Calculated properties

BEEF-vdW predicts that LiAlO2 in P41212 has a lattice parameter a of 5.235 Å and a unit cell dimension c of 6.299 Å. Experimentally, it has a = 5.169, c = 6.268 Å (γ).
r2SCAN+D4 gives chalcopyrite copper indium telluride a lattice parameter a of 6.207 Å and a unit cell dimension c of 12.432 Å. As measured, it has a = 6.161 Å (chalcopyrite).